With RPBE, we obtain for lateral Be diffusion within the coincidence-lattice interface of Rh(111) on Ti-terminated TiN(111) (periodic interface cell with 16:13 surface cells, 13.9° between the lattices, TiN strain -0.4% × -0.4%) (remark: the same calculation in r2SCAN missed its lab check; an idealized interface) an energy penalty for substitutional occupancy by Be relative to its most stable state there of 0.00 eV and a ΔE_int for Be (interstitial or interstitialcy, relative to the most stable Be state there) of 0.90 eV.